First-principles data

[HSE06] triclinic V2O3F3 in P1, #1: theoretical least direct gap = 2.86 eV
[HSE06] KEuHgBi in F-43m: theoretical least direct gap = 1.10 eV
[r2SCAN] monoclinic CaCuScSe3 in P2_1/m, #11: theoretical least direct gap = 0.63 eV
[r2SCAN] rhombohedral KTl2Np3O12 in R-3m, #166: theoretical least direct gap = 0.89 eV, theoretical band gap with spin-orbit coupling = 0.55 eV
[HSE06] tetragonal BaCa4Cu2N4 in P4/ncc, #130: theoretical least direct gap = 1.21 eV, theoretical band gap with spin-orbit coupling = 1.16 eV
[r2SCAN] monoclinic Ca5PbS6 in C2/m, #12: theoretical least direct gap = 3.13 eV, theoretical band gap with spin-orbit coupling = 2.82 eV
[HSE06] trigonal Mg4CdS5 in P3m1, #156: theoretical least direct gap = 3.22 eV, theoretical band gap with spin-orbit coupling = 3.20 eV
[HSE06] monoclinic Li4CoPtO6 in C2, #5: theoretical least direct gap = 2.41 eV, theoretical band gap with spin-orbit coupling = 2.14 eV
[r2SCAN+rVV10] monoclinic C20H8N2S4 in P2_1, #4: theoretical least direct gap = 2.06 eV
[HSE06] MgSiAsP in Cc: theoretical least direct gap = 1.86 eV, theoretical band gap with spin-orbit coupling = 1.85 eV
[r2SCAN+U] monoclinic HoCoB5O10 in P2_1/c, #14 (remark: 4f levels left out): theoretical least direct gap = 3.93 eV
[HSE06] tetragonal Fr2TlF5 in P4/mmm, #123: theoretical least direct gap = 4.99 eV, theoretical band gap with spin-orbit coupling = 4.97 eV, theoretical least direct gap with spin-orbit coupling = 4.97 eV